r2SCAN meta-GGA run on Hf2ZrSi2 [P4/mbm, tetragonal] finished: density = 9.21 g/cc, signed distance to the hull of all other phases (positive above) = 23 meV per atom, cohesive energy = 6.40 eV per atom, total DOS at the Fermi energy = 0.68 per eV per atom
r2SCAN+rVV10 run on tetradymite-type Bi2Te2Se [R-3m] finished: density = 7.56 g/cc, signed distance to the hull of all other phases (positive above) = -12 meV per atom, cohesive energy = 2.91 eV per atom; vs expt.: density 7.5 g/cm³ (kawazulite)
r2SCAN meta-GGA run on ZnInAlO4 [R3m, rhombohedral] finished: density = 5.76 g/cc, signed distance to the hull of all other phases (positive above) = 53 meV per atom, cohesive energy = 4.98 eV per atom
r2SCAN meta-GGA run on Cu6FeTiSe8 [P-42m, tetragonal] finished: density = 5.33 g/cc, signed distance to the hull of all other phases (positive above) = -2 meV per atom, cohesive energy = 3.78 eV per atom, total DOS at the Fermi energy = 0.44 per eV per atom
r2SCAN+rVV10 run on AcH2I [P-3m1] finished: density = 6.41 g/cc, signed distance to the hull of all other phases (positive above) = -6 meV per atom, cohesive energy = 3.60 eV per atom
r2SCAN meta-GGA run on jeppeite (K2Ti6O13) [C2/m] finished: density = 3.57 g/cc, signed distance to the hull of all other phases (positive above) = -21 meV per atom, cohesive energy = 6.38 eV per atom; vs expt.: density 3.3 g/cm³ (single crystal, whiskers)
r2SCAN meta-GGA run on colquiriite-type LiCaGaF6 finished: density = 3.53 g/cc, signed distance to the hull of all other phases (positive above) = -20 meV per atom, cohesive energy = 4.75 eV per atom
r2SCAN meta-GGA run on Ca3MoO6 [R-3, rhombohedral] finished: density = 3.76 g/cc, signed distance to the hull of all other phases (positive above) = -4 meV per atom, cohesive energy = 5.83 eV per atom